DFT results

| compound | space group | case | functional | frequency below which heat is carried in 100 nm grains (50%) [cm-1] | frequency below which heat is carried in 100 nm grains (90%) [cm-1] |
|---|---|---|---|---|---|
| IrSiTe | P21/c | at 300 K | r²SCAN | 85 | 134 |